[r²SCAN+rVV10] α-cristobalite SiO2(101) surface with 4.9 single silanol groups per nm², band of the bend of OH bonded to Si (mixed with the motion of the slab's own bonds; Si-O stretch of OH bonded to Si; 2 modes per cell) at the reacting site before the step O-H* + InMe3 → O-InMe2* + CH4, cell covering 1.6 square nanometres (remark: not checked against measurements): infrared intensity (per cell, field normal to the surface) = 2.3 km/mol
[scalar-relativistic ωB97M-V] single gas-phase pair of neutral Mg and Zn atoms, spin-polarized (unrestricted), lowest state found (remark: unlike r2SCAN's): net number of unpaired spins (1.6 Å apart) = 0.00
[HSE06 on r²SCAN geometries] amorphous 2:2:1 indium-gallium-zinc oxide, O atom (bonded to 4 In at 2.07 to 2.32 Å), quenched, defect-free, sample ID 4 (remark: such values missed their lab check; a learned potential made the glass): quadrupole coupling C_Q of ¹⁷O = 3.27 MHz
[ωB97M-V//ωB97X-D3(BJ)] gas-phase dissociative electron attachment e⁻ + MeOCH2CH2OMe → CH3OCH2CH2⁻ (as loosely held pieces) + OCH3, parent molecule: 1,2-dimethoxyethane (remark: not checked against measurements): thermochemical threshold energy at 0 K = 2.47 eV
[ωB97M-V//r²SCAN+rVV10] LaF3(0001), reaction LaBr* + F* + HBr(g) → LaBr2* + HF(g) at a top La atom (originally bonded to 9 F), 1.33 nm² cell (remark: not checked against measurements): reaction energy of the ligand's uptake = -0.28 eV
[DFT (PBEsol)] tetragonal (P42/nmc) ZrO2 with La on 6.25% of the cation sites and compensating vacancies on 1.56% of the O sites, clamped to the polar phase's (111) plane at -2% biaxial strain, in its own lowest orientation, one quasi-random Zr30La2O63 cell (remark: not checked against measurements): shortest edge of the pseudocubic cell = 5.095 Å, middle edge of the pseudocubic cell = 5.100 Å, longest edge of the pseudocubic cell = 5.207 Å
[r²SCAN+rVV10] wurtzite AlN with In on 8.33% of the cation sites, (0001) film at +1% biaxial strain, one quasi-random Al44In4N48 cell: mean Born effective charge of Al (perpendicular to c) = 2.55 e, mean Born effective charge of Al (along c) = 2.70 e, mean Born effective charge of In (perpendicular to c) = 2.62 e, mean Born effective charge of In (along c) = 2.85 e, mean Born effective charge of N (perpendicular to c) = -2.56 e, mean Born effective charge of N (along c) = -2.72 e
[TASK] V_O + S near the interface of a-Al2O3 on a-InGaZnO4, d_int = 1.5 Å (in a-InGaZnO4, from interface #1) (remark: one site in one model; a metastable level in HSE06; the glass itself may hold the carrier; the same calculation in HSE06 missed its lab check): transition level above valence band of amorphous InGaZnO4 (+1/0) = 0.11 eV
[binary-encounter-Bethe (BEB) theory on Hartree-Fock orbitals with an ωB97M-V threshold] gaseous Y(OH)3, name: trihydroxoyttrium (remark: not checked against measurements; Hartree-Fock's electronic state may differ from DFT's): electron-impact ionization rate coefficient (Maxwellian electrons, kT = 2 eV) = 1.8e-16 m³/s, electron-impact ionization rate coefficient (Maxwellian electrons, kT = 3 eV) = 1.6e-15 m³/s, electron-impact ionization rate coefficient (Maxwellian electrons, kT = 5 eV) = 1.1e-14 m³/s, electron-impact ionization rate coefficient (Maxwellian electrons, kT = 10 eV) = 6.1e-14 m³/s
[r2SCAN meta-GGA] F_i at the Σ5(310)[001] STGB in L1_2 Al3Sc, segregant areal density 1.89 nm^-2: shortest F-Al distance = 1.88 Å, shortest F-Sc distance = 2.14 Å, expansion normal to the boundary, relative to the clean one = 0.09 Å
[HSE06 on r²SCAN geometries] InGaZnO4 quenched into the amorphous state at 3 K ps⁻¹, In atom (bonded to 4 O; to 5 O without the defect; 3.85 Å from the defect) at an O vacancy (charge +2; the missing O was bonded to 1 In, 1 Ga and 2 Zn; nearest metals Zn at 2.2 Å, In at 2.5 Å, Ga at 2.7 Å, Zn at 3.0 Å and In at 3.5 Å) (remark: such values missed their lab check, which had only other elements; a learned potential made the glass; includes a lasting rearrangement of the glass): quadrupole coupling C_Q of ¹¹⁵In = 237 MHz
[r²SCAN+rVV10] β-Si3N4(0001) with 6.0 OH and 6.0 NH per nm², etch step (*N)SiF3 + HF(g) → *NH + SiF4(g) (HF breaking the last Si-N back bond; once the site has reacted with 2 HF), 1.50 nm² cell (remark: the reference surface relaxed to a lower form; the surface is metastable, as it has a lower form): length of the new N-H bond in the product = 1.02 Å